Q: What does rev-vdW-DF2 give for CH2C adsorbed on Al-terminated NiAl(100) (remark: this method missed its lab check)?
A: The E<sub>f</sub> (vs. CH<sub>4</sub>(g), H<sub>2</sub>(g)) is 1.94 eV.

Task: estimate the rev-vdW-DF2 result for an adsorbed H atom on the Si-terminated NiSi<sub>2</sub>(111) surface precovered with 7.8 Cl atoms/nm² (1.15 nm² cell) (remark: this method missed its lab check on clean surfaces).
Answer: formation energy relative to H<sub>2</sub>(g) 0.14 eV and ΔE<sub>ads</sub> relative to the clean surface (positive = weaker adsorption) 0.42 eV

Q: What does hybrid DFT (HSE06) give for an interstitial O atom close to the interface of HfO<sub>2</sub>/SiO<sub>2</sub> with Si<sub>0.75</sub>Ge<sub>0.25</sub>(001) pseudomorphically strained to Si (0.9 Å into the amorphous SiO2 from interface 1, the upper (001) face of Si0.75Ge0.25 against SiO2, bonded to 2 Si at charge 0, bonded to 2 Si at charge -2, Fermi level at the VBM of Si0.75Ge0.25, against O2 molecules) (remark: one site in one model; the defect moves or rebonds away from this site; not converged with the cell's size; its depth differs with its charge; not checked against measurements)?
A: The ΔH<sub>f</sub> (q = -2) is -2.23 eV.

Task: estimate the RPBE//rev-vdW-DF2 result for atomic H on tetragonal-phase WSi<sub>2</sub>(112), Si termination, precovered by 9.6 H per nm² (1.24 nm² cell) (remark: the same calculation in rev-vdW-DF2 missed its lab check on clean surfaces; the layer rearranges into a higher form than its reference, and a lower one may exist).
Answer: formation energy relative to H<sub>2</sub>(g) 0.16 eV and ΔE<sub>ads</sub> relative to the clean surface (positive = weaker adsorption) 0.68 eV

Task: estimate the RPBE//rev-vdW-DF2 result for SiCl<sub>3</sub> adsorbed on Si-terminated Mo<sub>3</sub>Si(110) precovered with 8.9 C per nm² (1.35 nm² cell) (remark: the same calculation in rev-vdW-DF2 missed its lab check on clean surfaces; the surface itself rearranges; an adsorbed state may be short-lived; may include a further rebuilding of the surface).
Answer: formation energy relative to HCl(g), SiH<sub>4</sub>(g) and H<sub>2</sub>(g) -2.40 eV and ΔE<sub>ads</sub> relative to the clean surface (positive = weaker adsorption) 0.16 eV

Task: estimate the RPBE//rev-vdW-DF2 result for HCOO(ads) on F-precovered Mo(321) with an F areal density of 10.8 × 10^14 cm⁻² (1.11 nm² cell) (remark: the same calculation in rev-vdW-DF2 missed its lab check on clean surfaces).
Answer: formation energy relative to H<sub>2</sub>O(g), CH<sub>4</sub>(g) and H<sub>2</sub>(g) 2.22 eV and ΔE<sub>ads</sub> relative to the clean surface (positive = weaker adsorption) 1.95 eV

Task: estimate the hybrid DFT (HSE06) result for the N_O centre near the interface of Al<sub>2</sub>O<sub>3</sub>-capped Al<sub>0.25</sub>Ga<sub>0.75</sub>N(0001) (1.7 Å into the amorphous Al2O3 from interface 2, the N face, (000-1), of Al0.25Ga0.75N against Al2O3, at a site bonded to 3 Al, Fermi level at the VBM of Al0.25Ga0.75N, against N2 molecules and O2 molecules) (remark: one site in one model; a lower electronic state wasn't relaxed; includes a wider rearrangement of the stack; not converged with the cell's size; not checked against measurements).
Answer: ΔH<sub>f</sub> (q = +3) 3.61 eV

Q: What does RPBE//rev-vdW-DF2 give for HCOO on Ru(0001) with 2.9 TMM nm⁻² preadsorbed (1.02 nm² cell, tmm: trimethylenemethane) (remark: the same calculation in rev-vdW-DF2 missed its lab check on clean surfaces)?
A: The formation energy relative to H<sub>2</sub>O(g), CH<sub>4</sub>(g) and H<sub>2</sub>(g) is 2.41 eV and the ΔE<sub>ads</sub> relative to the clean surface (positive = weaker adsorption) is 0.84 eV.

Q: What does optB88-vdW//rev-vdW-DF2 give for Al(CH<sub>3</sub>)<sub>3</sub>Cl on η2-CuAl(001) with mixed Al/Cu termination (cell axes ordered b < c < a) (remark: the same calculation in rev-vdW-DF2 missed its lab check)?
A: The ΔE<sub>f</sub> [Al(s), CH<sub>4</sub>(g), HCl(g), H<sub>2</sub>(g) reference] is -1.13 eV.

Task: estimate the r²SCAN+rVV10//rev-vdW-DF2 result for COOH adsorbed on Ir(111) precovered with 1.9 (Cp) per nm² (1.61 nm² cell) (remark: the same calculation in rev-vdW-DF2 missed its lab check on clean surfaces; the layer has a lower arrangement that the search missed).
Answer: formation energy relative to H<sub>2</sub>O(g), CH<sub>4</sub>(g) and H<sub>2</sub>(g) 1.05 eV

Task: estimate the hybrid DFT (HSE06) result for an O vacancy near the interface of Hf0.5Zr0.5O2/SiO2 on Si(001) (3.6 Å into the amorphous Hf0.5Zr0.5O2 from interface 2, the first interface of SiO2 with Hf0.5Zr0.5O2, at a site bonded to 1 Hf + 3 Zr, Fermi level at the VBM of Si, against O2 molecules) (remark: one site in one model; the defect moves or rebonds away from this site; not converged with the cell's size; a lower structure may be missing; not checked against measurements).
Answer: ΔH<sub>f</sub> (q = +2) 2.81 eV

Task: estimate the rev-vdW-DF2 result for CH<sub>3</sub>CH<sub>2</sub>CH<sub>2</sub>CH<sub>2</sub> on Al/Ru-terminated RuAl(110) (remark: this method missed its lab check).
Answer: E<sub>f</sub> (vs. CH<sub>4</sub>(g), H<sub>2</sub>(g)) 1.82 eV

Task: estimate the RPBE//rev-vdW-DF2 result for SiI adsorbed on the (131) surface of C54-phase TiSi<sub>2</sub> with mixed Si/Ti termination (lattice parameters a < b < c) (remark: the same calculation in rev-vdW-DF2 missed its lab check; some starts fell apart, so it may be short-lived).
Answer: formation energy relative to SiH<sub>4</sub>(g), HI(g) and H<sub>2</sub>(g) -1.73 eV

Task: estimate the rev-vdW-DF2 result for CHCC on Hf/N-terminated HfN(100) (remark: this method missed its lab check).
Answer: E<sub>f</sub> (vs. CH<sub>4</sub>(g), H<sub>2</sub>(g)) 4.61 eV

Task: estimate the r²SCAN+rVV10//rev-vdW-DF2 result for rhodium(1,3-cyclohexadiene)(cyclo-C(CH<sub>2</sub>)CHCHCHCH) adsorbate on the Rh(100) surface (chd: 1,3-cyclohexadiene) (remark: the same calculation in rev-vdW-DF2 missed its lab check; an adsorbate's ring lies on the surface, and has nearly left its metal; some starts fell apart, so it may be short-lived).
Answer: formation energy relative to Rh(s), CH<sub>4</sub>(g) and H<sub>2</sub>(g) 9.65 eV

Q: What does HISS give for a Si vacancy near the interface of SiO2 on Si0.75Ge0.25(001) strained to Si (0.9 Å into the Si0.75Ge0.25 from interface 1, at a site bonded to 2 O + 2 Si, Fermi level at the VBM of Si0.75Ge0.25, against Si) (remark: one site in one model; the defect moves or rebonds away from this site; includes a wider rearrangement of the stack; not converged with the cell's size; not checked against measurements)?
A: The ΔH<sub>f</sub> (q = 0) is 2.00 eV.